Computed values

DFT-r2SCAN run on corundum (aluminum(III) oxide), substitutional P on the O site, charge state +1 (remark: such values missed their lab check, which had only other elements) finished: initial-state Al 2p binding-energy shift from the perfect crystal (one atom 4.5 Å from the defect's centre) = 0.57 eV
DFT-r2SCAN run on wurtzite aluminium nitride in P6_3mc, hexagonal, O interstitial, charge state -2 (remark: such values missed their lab check, which had only other elements) finished: initial-state Al 2p binding-energy shift from the perfect crystal (mean over 3 atoms 1.8 Å from the defect's centre) = -1.19 eV, initial-state Al 2p binding-energy shift from the perfect crystal (mean over 2 atoms 2.4 Å from the defect's centre) = -0.82 eV, initial-state Al 2p binding-energy shift from the perfect crystal (one atom 2.5 Å from the defect's centre) = -0.81 eV, initial-state Al 2p binding-energy shift from the perfect crystal (mean over 3 atoms 3.7 Å from the defect's centre) = -1.08 eV, initial-state Al 2p binding-energy shift from the perfect crystal (mean over 2 atoms 4.1 Å from the defect's centre) = -1.22 eV
DFT-r2SCAN run on rhombohedral perovskite lanthanum aluminium oxide, defect pair of a vacant Al site and a vacant O site, charge state -1 (remark: such values missed their lab check, which had only other elements) finished: initial-state Al 2p binding-energy shift from the perfect crystal (one atom 3.9 Å from the defect's centre) = -0.38 eV, initial-state Al 2p binding-energy shift from the perfect crystal (one atom 4.0 Å from the defect's centre) = -0.37 eV, initial-state Al 2p binding-energy shift from the perfect crystal (one atom 4.8 Å from the defect's centre) = -0.42 eV
DFT-r2SCAN run on zinc-blende AlAs in F-43m, vacancy of Al next to a vacancy of As, charge -2 (remark: such values missed their lab check, which had only other elements) finished: initial-state Al 2p binding-energy shift from the perfect crystal (mean over 3 atoms 2.9 Å from the defect's centre) = 0.01 eV, initial-state Al 2p binding-energy shift from the perfect crystal (mean over 6 atoms 4.1 Å from the defect's centre) = -0.82 eV